DFT results

the reaction SiHI* → SiH* + I* on Si-terminated TiSi(210) (axes b < c < a)
functional: harmonic transition-state theory on optB88-vdW//rev-vdW-DF2
remark: the same calculation in rev-vdW-DF2 missed its lab check on barriers; the saddle has no imaginary mode on a rigid slab
log10(k$_{f}$/s⁻¹) at 200 °C: 10.5
log10(k$_{f}$/s⁻¹) at 300 °C: 10.9
log10(k$_{f}$/s⁻¹) at 400 °C: 11.2
base-10 logarithm of the per-site reverse rate constant in s⁻¹ at 300 °C and unit coverages: 11.4

H2O adsorbed on Si-terminated hexagonal MoSi2(10-11)
functional: rev-vdW-DF2
d(O_ads–Si_surf), shortest: 2.05 angstrom
d_O–H of the adsorbed species: 0.99 angstrom

reaction NiPr(g) → (CH$_{3}$)$_{2}$CN(g) + H(g), parent molecule: isopropylnitrene
functional: r2SCAN-D4//ωB97X-D3(BJ)
remark: not checked against measurements
energy required to break the bond at T = 0 K: 1.17 eV

bond scission in a free C$_{3}$H$_{8}$ molecule to form C$_{2}$H$_{5}$ and CH$_{3}$, parent molecule: propane
functional: r2SCAN-D4//ωB97X-D3(BJ)
remark: not checked against measurements
energy required to break the bond at T = 0 K: 3.37 eV

Si(100)-(2×1), with one Cl on each dimer atom, surface Si atom (bonded to Cl and 3 Si; 1.9 Å below the adsorbate-free surface's top heavy atom; one of 2 alike) beside reacted GaEt3 (split into C4H10ClGa (with Cl from the slab, with no bond to the surface) and C2H5 (on Si)), coverage 0.85 per nm²
functional: r2SCAN+rVV10
remark: other products may be lower
Si–Cl bond length: 2.06 angstrom
minimum bond distance r$_{min}$(Si–Si): 2.35 angstrom
largest bonded Si–Si distance: 2.42 angstrom

gas-phase reaction SiMe2(OMe)2 + NH3 → SiMe2(NH2)(OMe) + MeOH
functional: r2SCAN-D4//PBE0-D3(BJ)
remark: not checked against measurements
298 K reaction enthalpy: 52.4 kJ mol⁻¹

gaseous ClF2, name: chlorine difluoride
functional: B2GP-PLYP-D3(BJ)//ωB97X-D3(BJ)
remark: not checked against measurements
vertical ionization energy: 12.86 eV
adiabatic ionisation energy: 10.86 eV
vertical electron affinity: 3.54 eV
adiabatic electron affinity: 4.74 eV
first VDE of the corresponding monoanion: 5.11 eV

freestanding HfO$_{2}$ membrane with (011) faces and 4 cation layers, derived from the monoclinic P21/c polymorph, without adsorbed species
functional: HSE06 on r2SCAN+rVV10 geometries
remark: not checked against measurements; the k-mesh can miss a band edge
E$_{vac}$ − E$_{VBM}$ averaged over both surfaces: 7.16 eV
mean electron affinity of the two faces: 1.69 eV
theoretical bandgap (counting any surface states): 5.5 eV

hcp ruthenium metal in P6$_{3}$/mmc, #194, migration of the Ti$_{Ru}$–Vac$_{Ru}$ pair, path: the lowest for long-range travel
functional: DFT-PBEsol
remark: a rival form or path lies close; this method missed its lab check
lowest principal value of the elastic dipole difference, saddle point minus orientation-averaged ground state (positive = expansive): -1.2 eV
ΔP$_{2}$ (ΔP$_{1}$ ≤ ΔP$_{2}$ ≤ ΔP$_{3}$), principal values of the saddle-point elastic dipole minus the orientation-averaged ground-state dipole, positive = expansive: 0.5 eV
maximum eigenvalue of the elastic dipole difference P$_{saddle}$ − ⟨P$_{gs}$⟩, with ⟨ ⟩ the average over orientations (positive = expansive): 11.9 eV

the aqueous cleavage of the Si-N bond of SiF3-N(SiH3)2 (a cluster model of silicon nitride) by NH2OH (by its O), 3 further explicit waters, etchant at 1 mol/L, associative path
functional: PBE0-D3(BJ)/SMD//B3LYP-D4
remark: this method missed its lab check
ΔG$_{RC}$ relative to isolated reactants (T = 25 °C): 32.4 kJ mol⁻¹
Gibbs energy of activation for TS1 measured from the separated reactants (Si-O formation and H transfer, 25 °C): 44.1 kJ mol⁻¹
ΔG(INT1, adduct) at 25 °C relative to separated reactants: -22.2 kJ mol⁻¹
Gibbs free energy of TS2 (2 H transfers) relative to the separated reactants at 25 °C: 28.5 kJ mol⁻¹
ΔG of the second intermediate vs. separated reactants (adduct, 25 °C): 15.8 kJ mol⁻¹
Gibbs energy of the third activated complex (Si-O bond forming) minus the summed Gibbs energies of the individual reactants at 25 °C: 39.8 kJ mol⁻¹

S at the Σ11 (113)[1$\bar{1}$0] symmetric tilt grain boundary in bcc Mo, A = 0.99 nm² per solute
functional: RPBE
remark: only its sign in r2SCAN was checked against measurements
Rice-Wang strengthening energy per solute atom (positive = strengthening, negative = embrittling), solute left at its as-cleaved site: -1.67 eV

the reaction SiH4* + F* → SiH3* + HF* on Si-terminated TaSi2(10-12)
functional: rev-vdW-DF2
remark: the surface itself rearranges; the barrier may be far too high, as the path may not begin at the reactant's lowest pose
silicon-hydrogen distance in the activated complex (bond being broken): 2.04 angstrom
H–F distance in the transition state, forming bond: 1.21 angstrom
ν‡ (magnitude of the imaginary frequency, fixed slab): 1011 1/cm
Bader charge on the adsorbate in the transition state (net): -1.19 e
E$_{ZPE}$(TS) − E$_{ZPE}$(IS): -0.13 eV

acetylacetone (enol) adsorbed on bare cubic TaN(100), distorted, not dissociated, surface concentration 0.65E14 cm-2
functional: r2SCAN+rVV10
remark: this method missed its lab check; the thin slab distorts; the surface is metastable, as it has a lower form; at best metastable, as a reacted form is lower in r2SCAN+rVV10
adsorption energy (negative if bound): -3.41 eV

GaAs(100)-(2×2), ending in As dimers with one H each, etch step *AsH + HF(g) → F (on 2 Ga) + *AsH-H (HF splitting its H-F bond), 1.28 nm² supercell
functional: rev-vdW-DF2//r2SCAN+rVV10
remark: not checked against measurements
energy of adsorption before the reaction step (negative if bound): -0.26 eV
E(product) − E(separated reactants): -0.27 eV

zinc-blende cadmium(II) sulfide, Cd-site Mo
functional: r2SCAN with HSE06 band edges
remark: a further charge may be stable
q$_{max}$ (stable charge states): 2 e
lowest stable charge state q: 0.00 e

In-Ga-O in the amorphous phase (In:Ga at. ratio 1:1), O atom (bonded to 2 In and 1 Ga at 1.83 to 2.21 Å), pristine structure from quench run 3
functional: HSE06 on r2SCAN geometries
remark: such values missed their lab check; a learned potential made the glass
NQCC C_Q for ¹⁷O: 4.73 MHz

α-beryllia, interstitial P atom
functional: DFT-HSE06
remark: a lower state may be missing; this method missed its lab check on levels
luminescence band width at 300 K for capture of an electron by the defect with charge +1: 1.26 eV

pair of neutral H and Te atoms in vacuum, zero of energy at infinitely separated atoms, lowest electronic state obtained
functional: scalar-relativistic ωB97M-V
remark: not checked against measurements
interatomic potential at 0.25 Å: 687.7 eV
interatomic potential at 0.3 Å: 463.5 eV
interatomic potential at 0.35 Å: 320.5 eV
interatomic potential at 0.4 Å: 227.5 eV
interatomic potential at 0.45 Å: 165.9 eV
interatomic potential at 0.5 Å: 123.9 eV

4H-SiC in P63mc, interstitial Ag
functional: DD-RSH-CAM
remark: a lower state may be missing; this method missed its lab check on levels
luminescence band width at 300 K for capture of an electron by the defect with charge +2: 0.47 eV

reaction Si(GeH$_{3}$)Cl$_{3}$(g) + e⁻ → SiCl$_{3}$⁻(g) + GeH$_{3}$⁺(g) + e⁻
functional: r2SCAN-D4//ωB97X-D3(BJ)
remark: not checked against measurements
thermodynamic threshold energy at 0 K: 8.41 eV

gas-phase dissociative ionization e⁻ + SiH3(NHMe) → SiH3⁺ + NHMe + 2 e⁻
functional: r2SCAN-D4//ωB97X-D3(BJ)
remark: not checked against measurements
thermodynamic threshold energy at 0 K: 12.07 eV

(010)-oriented monoclinic HfO$_{2}$ between two (001)-oriented TiN electrodes with O added at an areal density of 3.7 nm⁻², Ti atom (bonded to 1 O at 2.00 Å and 5 N at 2.03 to 2.22 Å; in the electrode's outer plane) in a stack
functional: LAK ΔSCF on r2SCAN geometries
remark: atoms' shifts narrowly missed their lab check; one small model of the interface
Ti 2p3/2 CEBE (zero at E$_{F}$, scale calibrated to one measured line): 455.64 eV
Ti 2p BE shift vs. the electrode-interior average: 0.80 eV

gaseous HfF4(C2H4)
functional: PBE0-D3(BJ)
electric dipole moment: 3.01 D
energy of the highest occupied molecular orbital: -9.25 eV
theoretical E$_{LUMO}$ − E$_{HOMO}$: 7.86 eV
zero-point correction: 160.7 kJ mol⁻¹
entropy at 298 K and standard pressure: 428 J/(mol K)
strongest IR band position (harmonic): 639 1/cm

monoclinic gallia, Ga vacancy defect, charge -2, spin 1/2, on the Ga site with 4 O at a mean 1.84 Å, about Cs symmetry, nucleus: Ga with 6 O at 1.91 to 2.11 Å, 1.98 Å from the atom with the most spin, mean of 2 alike
functional: PBEsol on HSE06 geometries
remark: the state is in doubt
⁶⁹Ga quadrupolar coupling constant C$_{Q}$: 11.1 MHz
net spin within the atom's Voronoi cell: -0.006 electrons

HfCp(NMe2)3 adsorbed on TiN(111), with a full layer of O in the places of the next N, and H on one O in three, not dissociated, surface concentration 0.62E14 cm-2
functional: r2SCAN+rVV10
remark: an idealized termination; at best metastable, as a reacted form is lower in r2SCAN+rVV10
surface distortion energy: 0.01 eV
adsorbate contribution to the deformation energy: 0.05 eV
adsorbate-surface interaction energy relative to the deformed fragments: -1.06 eV
non-local dispersion part of the adsorption energy: -0.66 eV

amorphous Al2O3 with 7.2 OH per nm², reaction O-H* + MoO2Cl2 → O-MoO2Cl* + HCl at a full inhibitor layer of methanethiol (bound by MeSH + OH* → CH3S* + H2O; 4.5 per nm²), less one molecule per cell,, 1.11 nm² cell
functional: r2SCAN+rVV10
remark: not checked against measurements; one patch of a glass that a learned potential made; the slab has a lower form
reaction energy from the separated reactants to the adsorbed products: -0.85 eV

InGaZnO$_{4}$ in a low-density amorphous state at 5.53 g/cm³, O atom (neighbours Zn at 2.09 Å (which has 4 O), In at 2.28 Å (6 O), In at 2.30 Å (6 O), In at 2.40 Å (5 O), In at 2.46 Å (5 O); H at 2.10 Å; 2.1 Å from the defect) with the most spin in its sphere at interstitial H (charge 0; as H on metal; nearest metals Zn at 1.8 Å, In at 2.2 Å, In at 3.0 Å, Zn at 3.1 Å and Zn at 3.3 Å)
functional: HSE06 on r2SCAN geometries
remark: a learned potential made the glass; the structure isn't a minimum in HSE06; this form is never the stable one in HSE06
integrated s spin density within the atom's PAW sphere: 0.011 electrons
p spin population ρ$_{p}$ inside the atom's PAW sphere: 0.270 electrons

HF attack on a GeH$_{2}$(OH)-TeGeH$_{3}$ cluster representing GeTe with Ge–Te bond rupture in aqueous medium, with 3 extra explicit water molecules and 1 M etchant, via an associative route
functional: B3LYP-D4/C-PCM
remark: this method missed its lab check
G(top) − G(bottom) at 25 °C for the two points that set the ωB97M-V barrier: 76.2 kJ mol⁻¹

V_O near the nitrided SiO$_{2}$/polar-face 4H-SiC interface, in a-SiO$_{2}$ at a distance of 5.4 Å from interface 2, where the 4H-SiC (000$\bar{1}$) C face meets nitrided SiO$_{2}$, at a position bonded to 2 Si
functional: HISS
remark: one site in one model; a metastable level in HSE06; a lower state of another sort isn't counted; not converged with the cell's size; the same calculation in HSE06 missed its lab check
Fermi level above the 4H-SiC VBM at which charge states +2 and +1 have equal formation energy: 1.27 eV

a free-standing (011) film of 8 cation layers cut from polar orthorhombic (Pca21) Hf0.5Zr0.5O2, polar axis c, Hf and Zr in alternate planes, with 2 × (OH⁻ added on the positive face and H⁺ added on the negative face) per 37 Å² cell
functional: one-shot HSE06 on r2SCAN+rVV10 orbitals and geometries
remark: this method missed its lab check; sensitive to the arrangement of H; the k-mesh can miss a band edge
depth of the bulk valence band maximum below the vacuum level of the positive polar face: 6.86 eV
E$_{vac}$ − E$_{VBM}$(bulk) at the negative polar surface: 6.01 eV

ruthenium aluminide in Pm$\bar{3}$m, #221, V_Ru–N complex
functional: PBEsol on rescaled r2SCAN geometries
remark: not checked against measurements
log10 of the vacancy concentration per host atom required to trap 50% of the N at 100 °C: -5.0
log10 of the vacancy concentration per host atom required to trap 50% of the N at 400 °C: -3.2
log10 of the vacancy concentration per host atom required to trap 50% of the N at 800 °C: -2.3

amorphous In-Ga-Zn oxide (In:Ga:Zn = 3:1:2), O atom (bonded to 3 In and 1 Zn; 3.23 Å from the defect) at an O vacancy holding one H (charge -1; as H on metal; the missing O was bonded to 3 In; nearest metals In at 1.5 Å, In at 2.2 Å, Ga at 2.5 Å, In at 2.7 Å and In at 3.5 Å)
functional: LAK on r2SCAN geometries
remark: such values missed their lab check; a learned potential made the glass; it may ionize in a larger cell; metals trap two of the electrons, and in HSE06 such forms are almost never as stable as charge +1; includes a lasting rearrangement of the glass
NQCC C_Q for ¹⁷O: 2.42 MHz